DFT results

clean α-Al2O3(0001), C atom (in CH3In; bonded to 3 H and In) of reacted InMe3 (split into CH3In (on O) and 2 × CH3 (on Al)), adsorbed at an areal density of 0.73/nm² | HSE06 ΔSCF on r2SCAN+rVV10 geometries (remark: not checked against measurements; other products may be lower) | C 1s core-level shift (CLS) referenced to C with 3 H and one In as bonded neighbors in the free TMIn molecule -0.13 eV
quartz (SiO2) in P3_221, no. 154, interstitial sodium paired with a carbon dopant on an oxygen site (Na_i–C_O), charge -1, atom: C with 3 Si at 1.75 to 1.76 Å, part of the defect | r2SCAN ΔSCF (remark: such values missed their lab check) | C 1s binding energy minus that of carbon substituting for silicon in charge state 0 -11.61 eV | initial-state C 1s binding-energy shift with respect to the C_Si defect with charge 0 -10.49 eV | core-hole screening contribution to the C 1s binding-energy shift with respect to substitutional C_Si with charge 0 -1.12 eV
clean Si(100)-p(2×2) with buckled dimers, C atom (bonded to 3 H and C; one of 2 alike) of intact adsorbed SiH3(NEt2), adsorbed at an areal density of 0.85/nm² | PBEsol ΔSCF on r2SCAN+rVV10 geometries (remark: not checked against measurements; at best metastable, as a reacted form is lower) | core-level C 1s binding-energy shift (relative to C bonded to 3 H and C in gaseous SiH3(NEt2)) -0.41 eV
hydroxylated m-HfO2(-111) slab with 2.3 singly coordinated and 2.3 bridge-bonded OH groups per nm² of surface, C atom (bonded to 3 H and O; one of 4 alike) of intact adsorbed Hf(OMe)4, adsorbed at an areal density of 0.76/nm² | r2SCAN ΔSCF on r2SCAN+rVV10 geometries (remark: not checked against measurements; a bond of the surface opens) | C 1s binding energy shift relative to C bonded to 3 H and O in gas-phase Hf(OMe)4 -0.82 eV | initial-state part of the C 1s shift (relative to C bonded to 3 H and O in gaseous Hf(OMe)4) 0.42 eV | final-state (screening) part of the C 1s shift (relative to C bonded to 3 H and O in gaseous Hf(OMe)4) -1.24 eV